Computed values

ZrO2 (polar orthorhombic Pca2₁) doped with Ba on 6.25% of the cation sublattice and charge-balanced by vacancies on 3.12% of O sites, (111) layer biaxially strained by -2%, one Zr30Ba2O62 quasirandom cell, no configurational averaging / GGA-PBEsol (remark: not checked against measurements) / computed electronic band gap (counting any defect levels): 3.69 eV
stack of MoS2, MoS2 and WS2 (bottom to top) in AbA CaC BcB stacking, bottom-up stacking notation, uppercase anions, strained into a commensurate 1×1 cell / HSE06 on r2SCAN+rVV10 geometries (remark: not checked against measurements) / computed electronic band gap: 1.55 eV
monoclinic (P21/c) HfO2 with Mn on 9.38% of the cation sites and compensating vacancies on 4.69% of the O sites, stress-free, one quasi-random Hf29Mn3O61 cell / GGA-PBEsol (remark: not checked against measurements) / computed electronic band gap (counting any defect levels): 1.04 eV
tetragonal P42/nmc ZrO2 with Ce substituting 12.5% of the cations, in-plane cell vectors of the polar phase's (001) plane scaled by +2% biaxial strain, own orientation of lowest energy, one special quasi-random Zr28Ce4O64 cell / HSE06 on r2SCAN+rVV10 geometries (remark: not checked against measurements; the tetragonal cell is distorted, and is tetragonal only on average) / computed electronic band gap (counting any defect levels): 4.01 eV
Zn-doped, O-deficient anatase TiO2 (1 Zn_Ti + 1 V_O in 8 f.u.), space group Cm, lowest-energy configuration sampled, fully relaxed at zero pressure / DD-PBE0 on r2SCAN+rVV10 geometries (remark: not checked against measurements) / computed electronic band gap: 3.96 eV
wurtzite AlN with Sc on 16.7% of the cation sites, (0001) film at -1% biaxial strain, one quasi-random Al40Sc8N48 cell, lowest unconstrained path found for polarization reversal in 48 formula units / HSE06 on r2SCAN+rVV10 geometries / computed electronic band gap (at the transition state): 4.83 eV
m-ZrO2 (space group P21/c) with substitutional La at 12.5% and Ce at 6.25% of cation sites plus charge-compensating vacancies at 3.12% of O sites, zero stress, one Zr26La4Ce2O62 special quasirandom structure (SQS) / HSE (remark: not checked against measurements) / computed electronic band gap (counting any defect levels): 3.95 eV
3-layer stack of H-MoTe2 in AbA BcB AbA stacking, stacking written from the bottom layer up, anion sites capitalized / DFT-LDA (remark: not checked against measurements) / computed electronic band gap: 0.85 eV